Computed values

triclinic AgCLiO₃ (P1, no. 1), P1 order with 50% unlike pairs; PBE+D3 (remark: doubtful: it includes the strain energy of another functional's geometry); energy relative to the P21 order with 67% unlike pairs: 12.92 meV/atom